Simulation summary

With PBE0, we obtain for Sc_Hf-Mg_Hf in monoclinic HfO2 (P21/c) (remark: the host may rearrange around Mg_Hf(+1)) an E_b ((Mg_Hf-Sc_Hf)[0] formed from Mg_Hf[1+] + Sc_Hf[1-], positive if bound) of 0.68 eV.